Calculated properties

Crystal; Space group; System; Theory; Remark; Heat of formation [eV/atom]; experiment
BaWF6; P312, trigonal; -; r2SCAN; -; -3.05; -
Al2SnSe; I-42d, tetragonal; -; LDA; doubtful: it includes the strain energy of another functional's geometry; -0.23; -
MgNb2Ni3; P4/mmm, tetragonal; -; r2SCAN+rVV10; -; -0.11; -
Sr2LaFeO6; Fm-3m, cubic; -; vdW-DF-cx; "not the ground state; doubtful: it includes the strain energy of another functional's geometry"; -2.65; -
Pd2P4S11O; P2; -; r2SCAN; -; -0.39; -
Cd2HgSeTe2; P3m1, trigonal; -; r2SCAN; -; -0.48; -
ZrZnCu; P-6m2, hexagonal; -; LDA; -; -0.29; -
HfZrSn; P4/nmm, tetragonal; -; AM05; doubtful: it includes the strain energy of another functional's geometry; -0.43; -
Na4H3F; I4/mmm; -; PBEsol; -; -0.83; -
RuCuSn; P4/nmm, tetragonal; -; LAK; doubtful: it includes the strain energy of another functional's geometry; 0.21; -
CaSiGeO5; C2/c, monoclinic; -; r2SCAN; -; -2.74; -
SnAgSb; P4/nmm; -; r2SCAN+rVV10; doubtful: it includes the strain energy of another functional's geometry; 0.13; -
YScLu4Ta2O14; C2/m, monoclinic; -; PBEsol; -; -3.40; -
Al4PAsSb2; R3m, rhombohedral; -; r2SCAN+rVV10; -; -0.39; -
LiYPdSi; F-43m, cubic; -; PBEsol; -; -0.74; -
InBAl3Sb5; Imm2, orthorhombic; -; PET-OMat-S (machine-learned potential); -; 0.08; -
Mg2LaBiO6; R-3, rhombohedral; -; SevenNet-l3i5 (machine-learned potential); -; -2.16; -
Zn2CdS2Se; P3m1, trigonal; -; HSE06; -; -0.60; -
ScSb3Se4S2; Pm, monoclinic; -; r2SCAN+D3(BJ); -; -0.75; -
RbGaGeBr5Cl; P1, triclinic; -; MACE-MPA-0 (machine-learned potential); -; -1.13; -
AgZrZnSn; Pmmm, orthorhombic; -; r2SCAN+D3(BJ)-ATM; -; -0.30; -
KLiHgF6; P312, trigonal; -; AM05; doubtful: it includes the strain energy of another functional's geometry; -1.77; -
cubic BaF2; Fm-3m, cubic; started as fluorite; PET-MAD-S 1.6 (machine-learned potential); -; -4.23; formation enthalpy = -286.9 kcal/mol (single crystal, 298 K)
ScRhS; F-43m, cubic; -; HSE06; -; -1.24; -
La2ScAg; P4mm, tetragonal; -; SCAN; -; -0.13; -
Ta3Nb2CN4; P-6m2; -; LDA; doubtful: it includes the strain energy of another functional's geometry; -1.31; -
LaPdAg2; R3m, rhombohedral; -; HSE06; -; -0.44; -
SnGeSi4; I-4m2, tetragonal; -; PET-OMAD-S (machine-learned potential); -; 0.08; -
Cd3HgSeTe3; Amm2, orthorhombic; -; PET-MAD-S 1.6 (machine-learned potential); -; -0.37; -
Sc2C; P-3m1; -; RPA@r2SCAN; -; -0.52; -
VZn3; Pm-3m, cubic; -; TM; doubtful: it includes the strain energy of another functional's geometry; -0.09; -
La4Rh4AgAu; C2/m, monoclinic; -; HSE06; -; -0.78; -